First-principles data

Pt (Fm-3m, no. 225), slip by 1/6[11-2] on the (111) plane, on the plane adjacent to an intrinsic stacking fault (twinning path) by PBEsol on r²SCAN geometries (remark: not checked against measurements) => unstable stacking fault energy (relaxed only along the normal, relative to the perfect crystal) 438 mJ/m², fault energy after the whole slip (relaxed only along the normal, relative to the perfect crystal) 324 mJ/m²
the aqueous reaction H2O + SiH2(OH)(SiH3) → SiH2(OH)2 + SiH4, undissociated molecules at 1 mol/L in pure water, no explicit solvent by LC-ωPBE-D3(BJ)/SMD//B3LYP-D4 (remark: checked against only a few measurements) => Gibbs energy of reaction at 25 °C -105.2 kJ/mol
the reactant complex of the gas-phase reaction SiCl3(CH2CH2CH3) + Si(OSiH3)3 → SiCl2(CH2CH2CH3) + SiCl(OSiH3)3, doublet; second reactant: a molecular model of an E′ centre, which is a threefold Si with an unpaired electron; surface modeled: silica by ωB97X-D3(BJ) => Si-Cl distance (bond that the reaction breaks) 2.04 Å, Si-Cl Mayer bond order (bond that the reaction breaks) 1.15, Si-Cl distance (bond that the reaction forms) 3.79 Å, Si-Cl Mayer bond order (bond that the reaction forms) 0.00
the reaction MoH2Cp2* → MoH2(cyclo[CCHCHCHCH])(Cp)* + H* on Mo/N-terminated β-Mo2N(001) by r²SCAN+rVV10//rev-vdW-DF2 (remark: the same calculation in rev-vdW-DF2 missed its lab check; it probably has a faster way to split) => activation barrier from the adsorbed reactant 0.53 eV, energy of the transition state relative to the gas-phase reactant -3.72 eV
amorphous Ga-Zn-O with Ga:Zn = 5:1, O atom (neighbours Ga at 1.86 Å (which has 3 O), Ga at 1.87 Å (4 O), Zn at 2.05 Å (4 O); 2.74 Å from the defect) at an O vacancy (charge +1; the missing O was bonded to 3 Ga; nearest metals Ga at 1.5 Å, Ga at 1.9 Å, Ga at 2.2 Å, Ga at 3.2 Å and Ga at 3.6 Å) by DFT-r2SCAN (remark: a learned potential made the glass; this form is never the stable one in HSE06) => net s spin on the atom (in its PAW sphere) 0.008 electrons, net p spin on the atom (in its PAW sphere) 0.082 electrons
H-passivated Ge(111), reaction SiH4(g) + H* → SiH3* + H2(g) (exchange with a surface group; the molecule's Si atom gives one of its own H atoms to the leaving group, and takes the surface's) at a surface Ge atom, 1.25 nm² simulation cell by transition-state theory on ωB97M-V//r²SCAN+rVV10 (remark: not checked against measurements) => log10 of the rate of crossing the barrier in s⁻¹ (from the gas at 1 Torr, per free site, 300 °C) -15.0, log10 of the rate of crossing the barrier in s⁻¹ (from the gas at 1 Torr, per free site, 400 °C) -11.9, log10 of the rate of crossing the barrier in s⁻¹ (from the gas at 1 Torr, per free site, 500 °C) -9.5, log10 of the rate constant of crossing the barrier in s⁻¹ (from the adsorbed state, 300 °C) -7.7
amorphous Al2O3, one Ne atom, at one cell's bottleneck, in a ring of 5 Al and 5 O atoms, centred 1.81 Å from the nearest atom of the undisturbed glass, closest contact Ne to Al 2.17 Å, at the transition state by r²SCAN+rVV10 (remark: a learned potential made the glass; bonds of the glass change) => Bader charge of Ne -0.08 e, largest displacement of an atom of the glass 0.74 Å, strain energy of the glass 1.34 eV
wurtzite-type AlN with lithium substituted on 2.08% and silicon on 4.17% of the cation sites, zero stress, one Al45Si2LiN48 special quasirandom structure (SQS) by DFT-r2SCAN (remark: not checked against measurements) => lattice constant a 3.103 Å, lattice constant c 4.971 Å
acid hydrolysis of the Zr–N bond by aqueous H3O⁺ in the Zr(OH)3-NHZr(OH)3 cluster model of an oxidized zirconium nitride surface, 1 M etchant, +3 explicit H2O, hydrolytic cleavage by r²SCAN-D4/SMD//B3LYP-D4 (remark: this method missed its lab check; rough, as its top isn't a saddle; the metal has fewer neighbors than in many solids, so may react far more easily than its film; the metal may hold too few waters; ωB97M-V's barriers on metals are below measured ones; forms with a further bridge, which can be much lower, were left out) => Gibbs energy barrier at 25 °C (largest rise from the reactants or any minimum reached first) 48.3 kJ/mol, log10 of the Eyring rate per bond in s⁻¹ (25 °C, 1 mol/L of etchant) 4.3
a-SiO2 terminated by OH at an areal density of 4.1 nm⁻², band of the bend of OH bonded to Hf and Si (mixed with the torsion of OH bonded to Si; the lower in wavenumber of 2 such; one mode per cell) at the reacting site before the step O-H* + (O)2HfCl2* → (O)3HfCl* + HCl (earlier: HfCl4 binds at O-H and loses Cl as HCl, then the grafted group loses Cl as HCl to another O-H), slab model with a cell area of 1.5 nm² by DFT-PBEsol (remark: such values missed their lab check in r2SCAN+rVV10; one small patch, and a learned potential made the glass; less sure, as it couples to atoms that were held) => harmonic wavenumber 536 cm-1
isolated neutral Ar–Tl atom pair, most stable electronic state found within the spin-unrestricted approach by scalar-relativistic r²SCAN => expectation value of S² (0.7 Å apart) 0.76, expectation value of S² (0.8 Å apart) 0.76, expectation value of S² (0.9 Å apart) 0.76, expectation value of S² (1 Å apart) 0.76, expectation value of S² (1.1 Å apart) 0.76, expectation value of S² (1.2 Å apart) 0.76
the gas-phase reaction NiBr2 → NiBr + Br by a collision-limit estimate on CCSD(T)//PBE0-D3(BJ) (remark: not checked against measurements; the program warned about an electronic state) => log10 of an upper bound on the high-pressure rate constant in s⁻¹ (200 °C) -16.4, log10 of an upper bound on the high-pressure rate constant in s⁻¹ (300 °C) -10.6, log10 of an upper bound on the high-pressure rate constant in s⁻¹ (400 °C) -6.6
reaction Ru(CH3C(O)CHC(CH2)O)(acac)(CO)2* → Ru(acac)(CO)2* + CH3C(O)CHC(CH2)O* on Ru(0001), acac: acetylacetonate by harmonic transition-state theory on optB88-vdW//rev-vdW-DF2 (remark: the same calculation in rev-vdW-DF2 missed its lab check on barriers; no saddle, as the path falls straight to the products) => log10 of the forward rate constant in s⁻¹ (200 °C) 7.1, log10 of the forward rate constant in s⁻¹ (300 °C) 8.0, log10 of the forward rate constant in s⁻¹ (400 °C) 8.5, log10 of the backward rate constant in s⁻¹ (300 °C, per site at unit coverages) 4.9
Si vacancy near the SiO2/Si(110) interface, site coordinated to 4 Si in the Si layer, 2.9 Å from interface 1, Fermi level at the top of the Si valence band, with respect to elemental Si by DFT-r2SCAN (remark: one site in one model; a nearby site is lower; a lower state of another sort isn't counted; not checked against measurements) => formation energy (charge +1) 3.78 eV, formation energy (charge -2) 4.91 eV
shorted ferroelectric capacitor with P4mm PbTiO3(001) meeting the terminal Ni plane of NiAl(001) at both interfaces, abrupt interfaces, CsCl-type NiAl strained to match a single-domain, PbO-terminated film of 17 cation planes by HSE06 band edges on the r²SCAN+rVV10 line-up (remark: this method missed its lab check) => electron barrier (interface that the polarization points away from) 1.59 eV, electron barrier (interface that the polarization points toward) 0.92 eV, hole barrier (interface that the polarization points away from) 1.33 eV, hole barrier (interface that the polarization points toward) 2.00 eV
Ni-site P in the Σ5 (210)/[001] symmetric tilt GB of NiAl with the CsCl structure, areal solute density 2.73 atoms/nm² by LAK + Landauer transport (remark: the same calculation in r2SCAN missed its lab check on pure metals' clean boundaries; may not be converged) => specific resistance added to the clean boundary's 0.404 fΩ m², specific resistance 1.25 fΩ m², mean electron reflection probability 56.0 %, Landauer conductance per area 0.4461 ×10¹⁵ S/m²
reaction 2/3 Al(CH3)3(g) + MoO2Cl2(g) → Mo(s) + 2/3 AlCl3(g) + 2 CO(g) + 3 H2(g) by CCSD(T) with measured sublimation enthalpies => reaction enthalpy at 298 K 0.33 eV
protonolysis reaction IrCl3(g) + CH3OH(g) → Ir(CH3O)Cl2(g) + HCl(g) by collision-limit rate theory on CCSD(T)//ωB97X-D3(BJ) (remark: the same calculation in ωB97M-V missed its lab check on rates; no saddle was found, and the real rate may be far lower; a ground state's spin is unsure; needs a change of spin, so may be far slower; the pair may be trapped as a complex; a second search found a slower path, over a saddle; strong spin-orbit coupling is left out) => log10 of an upper bound on the rate constant in cm³ molecule⁻¹ s⁻¹ (100 °C, singlet path, high-pressure limit) -12.0, log10 of an upper bound on the rate constant in cm³ molecule⁻¹ s⁻¹ (200 °C, singlet path, high-pressure limit) -11.7, log10 of an upper bound on the rate constant in cm³ molecule⁻¹ s⁻¹ (300 °C, singlet path, high-pressure limit) -11.6, log10 of an upper bound on the rate constant in cm³ molecule⁻¹ s⁻¹ (400 °C, singlet path, high-pressure limit) -11.4
hydroxylated (0001) face of hexagonal La2O3 at an areal OH density of 10.0 nm⁻², inhibitor layer of butanethiol (bound by BuSH + OH* → C4H9S* + H2O), grafting density 0.8 molecules/nm², 1.20 nm² simulation cell by r²SCAN+rVV10 (remark: the slab has a lower form) => mean length of the S-La bonds to the surface 3.17 Å, mean Bader charge of a molecule's largest adsorbed fragment -0.74 e, change in the cell's dipole moment from the uninhibited surface (positive if its positive end points outward) -0.12 e Å
dissociation of adsorbed AlHF into adsorbed AlH and an adsorbed F atom on Al-terminated γ-TiAl(110) by harmonic transition-state theory on r²SCAN+rVV10//rev-vdW-DF2 (remark: the same calculation in rev-vdW-DF2 missed its lab check on barriers; the slab's lower magnetic state isn't used) => log10 of the forward rate constant in s⁻¹ (200 °C) 7.1, log10 of the forward rate constant in s⁻¹ (300 °C) 8.2, log10 of the forward rate constant in s⁻¹ (400 °C) 8.9, log10 of the backward rate constant in s⁻¹ (300 °C, per site at unit coverages) 10.6
CH3C(CH2)CH3(a) → CH3C(CH2)CH2(a) + H(a) on TiN(100)-N/Ti by harmonic transition-state theory on r²SCAN+rVV10//rev-vdW-DF2 (remark: the same calculation in rev-vdW-DF2 missed its lab check on barriers) => log10 of the forward rate constant in s⁻¹ (200 °C) 1.1, log10 of the forward rate constant in s⁻¹ (300 °C) 2.9, log10 of the forward rate constant in s⁻¹ (400 °C) 4.3, log10 of the backward rate constant in s⁻¹ (300 °C, per site at unit coverages) 4.5, log10 of the reaction probability per collision from the gas (300 °C) -6.9
the aqueous conversion of [Fe(C2H4NO2)(OH)(H2O)3]⁺ (octahedral, sextet, ligand bound by 1 amine N and 1 carboxyl O) to [Fe(C2H5NO2)(OH)2(H2O)3]⁺ (octahedral, sextet, ligand bound by 1 carboxyl O, protonated at amine N), balanced by liquid water; ligand, in any protonation state: glycinate by ωB97M-V/SMD//B3LYP-D4 with 12 explicit outer waters and a learned potential's vibrations (remark: not checked against measurements; unsure by about 10 kJ/mol) => standard Gibbs energy change at 25 °C 22.0 kJ/mol
tungsten nickel boride W2NiB2 (Immm, no. 71), r²SCAN geometry, a < b < c setting by r²SCAN + Boltzmann transport with a constant mean free path (remark: this method missed its lab check; the bands' parts of the mean Hall coefficient nearly cancel, so unequal scattering could change even its sign) => ordinary weak-field Hall coefficient at 295 K (negative if electron-like) (field along a) 6.90 ×10⁻¹⁰ m³/C, ordinary weak-field Hall coefficient at 295 K (negative if electron-like) (field along b) -4.83 ×10⁻¹⁰ m³/C, ordinary weak-field Hall coefficient at 295 K (negative if electron-like) (field along c) 3.95 ×10⁻¹⁰ m³/C, ordinary weak-field Hall coefficient at 295 K (negative if electron-like) (averaged over directions) 2.00 ×10⁻¹⁰ m³/C
isolated neutral Fe–Tl atom pair, CM-frame energies, classical scattering off the repulsive wall of the lowest electronic state found by scalar-relativistic LDA (remark: not checked against measurements) => momentum-transfer cross section (at 100 eV) 4.66 Å², momentum-transfer cross section (at 300 eV) 2.93 Å², momentum-transfer cross section (at 1000 eV) 1.64 Å², momentum-transfer cross section (at 3000 eV) 0.907 Å²